F-43m InSb (110) on top of F-43m HfPdSn (110) by r2SCAN+rVV10 with HSE06 band edges → valence band offset ΔEv (positive if lower in HfPdSn) -0.19 eV, conduction band offset ΔEc (positive if lower in HfPdSn) -0.68 eV
C49-TiSi2 on Si(001), with segregated Au by r²SCAN → interfacial energy per unit area (γ_int) 1.45 J/m^2
Au/InP interface with Au(001) ∥ InP(001) by r²SCAN (remark: an idealized interface; this method failed its lab check on Si and Ge) → n-type Schottky barrier height 0.35 eV, hole barrier height 0.68 eV
Pt2Ge deposited on GaN (10-10) by r²SCAN → interfacial energy per unit area (γ_int) 1.18 J/m^2